First-principles data

Q: What does DFT (r2SCAN) give for the 24 Ga atoms in InGaZnO$_4$ in the amorphous phase (defect-free, quenched sample 8) (remark: such values missed their lab check; a learned potential made the glass)?
A: The mean size of the quadrupole coupling C_Q of ⁷¹Ga (over all) is 17.0 MHz, the mean size of the quadrupole coupling C_Q of ⁷¹Ga (over the 19 bonded to 4 O) is 16.2 MHz and the mean size of the quadrupole coupling C_Q of ⁷¹Ga (over the 5 bonded to 5 O) is 20.1 MHz.